Simulation summary

crystal  case  functional  remark  result
a-InGaZnO4 (cooling rate 3 K/ps)  In atom (with a share of the trapped electrons; neighbours O at 2.08, 2.22 and 2.28 Å; nearest metal Zn at 2.75 Å; 3.24 Å from the defect) at interstitial H (charge -1; as a hydroxyl; nearest metals Zn at 2.5 Å, Zn at 2.6 Å, Ga at 2.7 Å, Zn at 2.8 Å and Ga at 3.2 Å)  HSE06 on r2SCAN geometries  such values missed their lab check, which had only other elements; a learned potential made the glass; metals trap two of the electrons, and in HSE06 such forms are almost never as stable as charge +1; includes a lasting rearrangement of the glass  QCC C_Q for In-115 -468 MHz; quadrupolar asymmetry parameter ηQ 0.68
amorphous In-Ga oxide (In:Ga = 1:1)  In atom (bonded to 6 O; 3.64 Å from the defect) at interstitial H (charge -1; as H on metal; nearest metals In at 1.9 Å, In at 2.3 Å, In at 2.7 Å, In at 3.2 Å and Ga at 3.4 Å)  HSE06 on r2SCAN geometries  such values missed their lab check, which had only other elements; a learned potential made the glass; usually not the lowest form at this charge  QCC C_Q for In-115 -375 MHz
amorphous In-Ga-Zn-O (In:Ga:Zn = 4:1:1)  In atom (bonded to 5 O; to 6 O without the defect; 2.67 Å from the defect) at an O vacancy holding one H (charge -1; as H on metal; the missing O was bonded to 2 In, 1 Ga and 1 Zn; nearest metals Zn at 1.8 Å, In at 1.8 Å, Zn at 2.5 Å, In at 2.7 Å and In at 3.5 Å)  r²SCAN  such values missed their lab check, which had only other elements; a learned potential made the glass; it may ionize in a larger cell; metals trap two of the electrons, and in HSE06 such forms are almost never as stable as charge +1  QCC C_Q for In-115 205 MHz; quadrupolar asymmetry parameter ηQ 0.07
amorphous In-Ga-Zn-O (In:Ga:Zn = 4:2:3)  In atom (bonded to 5 O; 3.96 Å from the defect) at an O vacancy holding one H (charge -1; as H on metal; the missing O was bonded to 2 In and 1 Ga; nearest metals In at 1.9 Å, In at 2.1 Å, Ga at 2.9 Å, In at 3.1 Å and Ga at 3.2 Å)  HSE06 on r2SCAN geometries  such values missed their lab check, which had only other elements; a learned potential made the glass; it may ionize in a larger cell; metals trap two of the electrons, and in HSE06 such forms are almost never as stable as charge +1; includes a lasting rearrangement of the glass; the sign means little, as η is near 1  QCC C_Q for In-115 160 MHz
amorphous In-Ga oxide (In:Ga = 3:1)  In atom (bonded to 5 O; 3.92 Å from the defect) at an O vacancy (charge 0; the missing O was bonded to 2 In and 2 Ga; nearest metals Ga at 1.8 Å, In at 1.9 Å, Ga at 2.2 Å, In at 2.7 Å and Ga at 3.3 Å)  LAK on r2SCAN geometries  such values missed their lab check, which had only other elements; a learned potential made the glass; it may ionize in a larger cell  QCC C_Q for In-115 -204 MHz
amorphous-phase In2O3  In atom (bonded to 6 O; 3.40 Å from the defect) at an O vacancy holding two H (charge +2; as one H on metal and a hydroxyl; the missing O was bonded to 4 In; nearest metals In at 2.0 Å, In at 2.3 Å, In at 2.4 Å, In at 3.0 Å and In at 3.7 Å)  HSE06 on r2SCAN geometries  such values missed their lab check, which had only other elements; a learned potential made the glass  QCC C_Q for In-115 -285 MHz
amorphous In-Ga-Zn-O (In:Ga:Zn = 2:1:1)  In atom (neighbours O at 2.05, 2.07, 2.11 and 2.31 Å; H at 1.88 Å; nearest metal Ga at 3.12 Å; 1.88 Å from the defect) at an O vacancy holding one H (charge +1; as H on metal; the missing O was bonded to 4 In; nearest metals In at 2.0 Å, In at 2.3 Å, In at 2.5 Å, In at 2.7 Å and In at 3.6 Å)  LAK on r2SCAN geometries  such values missed their lab check, which had only other elements; a learned potential made the glass  QCC C_Q for In-115 -134 MHz; quadrupolar asymmetry parameter ηQ 0.71
amorphous In-Zn mixed oxide with a molar In-to-Zn ratio of 2:1  In atom (bonded to 4 O and 1 H; to 5 O without the defect; 2.14 Å from the defect) at an O vacancy holding two H (charge +2; as one H on metal and a hydroxyl; the missing O was bonded to 4 In; nearest metals In at 2.1 Å, In at 2.2 Å, In at 2.7 Å, In at 3.1 Å and In at 3.5 Å)  HSE06 on r2SCAN geometries  such values missed their lab check, which had only other elements; a learned potential made the glass  QCC C_Q for In-115 -178 MHz
amorphous In-Zn mixed oxide with a molar In-to-Zn ratio of 1:5  In atom (bonded to 5 O at 2.12 to 2.24 Å), defect-free, quenched sample 1  LAK on r2SCAN geometries  such values missed their lab check, which had only other elements; a learned potential made the glass  QCC C_Q for In-115 -153 MHz
amorphous In-Ga-Zn-O (In:Ga:Zn = 3:1:2)  In atom (bonded to 6 O; 3.43 Å from the defect) at interstitial H (charge -1; as H on metal; nearest metals Ga at 1.8 Å, In at 1.8 Å, Zn at 2.9 Å, In at 3.0 Å and In at 3.3 Å)  HSE06 on r2SCAN geometries  such values missed their lab check, which had only other elements; a learned potential made the glass; usually not the lowest form at this charge  QCC C_Q for In-115 -133 MHz
amorphous In-Zn mixed oxide with a molar In-to-Zn ratio of 1:3  In atom (bonded to 6 O; 2.28 Å from the defect) at an O vacancy holding one H (charge -1; as H on metal; the missing O was bonded to 2 In and 2 Zn; nearest metals Zn at 1.8 Å, In at 2.0 Å, In at 2.3 Å, Zn at 2.4 Å and Zn at 3.3 Å)  HSE06 on r2SCAN geometries  such values missed their lab check, which had only other elements; a learned potential made the glass; it may ionize in a larger cell; metals trap two of the electrons, and in HSE06 such forms are almost never as stable as charge +1  QCC C_Q for In-115 223 MHz
amorphous In-Ga-Zn oxide (In:Ga:Zn = 2:1:2)  In atom (bonded to 6 O; 3.47 Å from the defect) at interstitial H (charge -1; as H on metal; nearest metals Zn at 1.7 Å, Zn at 1.7 Å, In at 2.7 Å, In at 3.2 Å and Zn at 3.4 Å)  LAK on r2SCAN geometries  such values missed their lab check, which had only other elements; a learned potential made the glass; usually not the lowest form at this charge  QCC C_Q for In-115 -226 MHz
amorphous In-Ga-Zn-O (In:Ga:Zn = 10:1:1)  In atom (bonded to 5 O; to 6 O without the defect; 2.59 Å from the defect) at interstitial H (charge +1; as a hydroxyl; nearest metals In at 2.6 Å, In at 2.6 Å, In at 3.0 Å, In at 3.1 Å and In at 3.2 Å)  LAK on r2SCAN geometries  such values missed their lab check, which had only other elements; a learned potential made the glass; includes a lasting rearrangement of the glass  QCC C_Q for In-115 -258 MHz
amorphous In-Ga-Zn-O (In:Ga:Zn = 1:1:2)  In atom (with a share of the trapped electrons; neighbours O at 2.17, 2.19, 2.23 and 2.28 Å; nearest metal Zn at 2.66 Å; 1.89 Å from the defect) at an O vacancy (charge 0; the missing O was bonded to 1 In, 1 Ga and 2 Zn; nearest metals Zn at 1.6 Å, In at 1.9 Å, Zn at 2.3 Å, Ga at 2.5 Å and Zn at 3.2 Å)  LAK on r2SCAN geometries  such values missed their lab check, which had only other elements; a learned potential made the glass; it may ionize in a larger cell; includes a lasting rearrangement of the glass  QCC C_Q for In-115 -238 MHz; quadrupolar asymmetry parameter ηQ 0.79
amorphous In-Ga-Zn-O (In:Ga:Zn = 5:1:3)  In atom (bonded to 6 O; 3.61 Å from the defect) at an O vacancy (charge +2; the missing O was bonded to 3 In and 1 Zn; nearest metals Zn at 2.1 Å, In at 2.5 Å, In at 2.8 Å, In at 2.9 Å and Zn at 3.2 Å)  r²SCAN  such values missed their lab check, which had only other elements; a learned potential made the glass; includes a lasting rearrangement of the glass  QCC C_Q for In-115 -309 MHz; quadrupolar asymmetry parameter ηQ 0.55
amorphous In-Ga-Zn-O (In:Ga:Zn = 3:1:1)  In atom (bonded to 5 O; 3.49 Å from the defect) at an O vacancy holding one H (charge -1; as H on metal; the missing O was bonded to 2 In and 1 Zn; nearest metals Ga at 1.1 Å, Zn at 1.8 Å, Zn at 2.0 Å, In at 3.3 Å and Zn at 3.4 Å)  LAK on r2SCAN geometries  such values missed their lab check, which had only other elements; a learned potential made the glass; it may ionize in a larger cell; metals trap two of the electrons, and in HSE06 such forms are almost never as stable as charge +1  QCC C_Q for In-115 141 MHz